First-principles data

HfF₄ (100) surface, reaction Hf* + F* + iPrOH(g) → Hf(OiPr)* + HF(g) at a top Hf atom (originally bonded to 6 F), 1.52 nm² cell
functional: rev-vdW-DF2//r²SCAN+rVV10
remark: not checked against measurements
reaction energy of the ligand's uptake: -0.15 eV